Simulation summary

monoclinic Ga2O3, C–Mg defect pair (C(O)–Mg(Ga)), charge +2, spin 1/2, on the O site with 3 Ga at a mean 1.91 Å and the Ga site with 6 O at a mean 2.00 Å, about C1 symmetry, nucleus: Ga with 3 O at 1.81 to 1.86 Å and 1 C at 2.01 Å, 2.01 Å from the atom with the most spin; DD-PBE0 on HSE06 geometries; ⁶⁹Ga quadrupole coupling constant -37.3 MHz; Voronoi atomic spin population ρ 0.017 electrons
wurtzite GaN (space group P6_3mc), substitutional Hg impurity at the Ga site, charge +1, spin 1, about Cs symmetry, nucleus: Ga with 4 N at 1.93 to 1.95 Å, 1.95 Å from the atom with the most spin, mean of 3 alike; DD-PBE0 on HSE06 geometries; ⁶⁹Ga quadrupole coupling constant 13.6 MHz; Voronoi atomic spin population ρ -0.004 electrons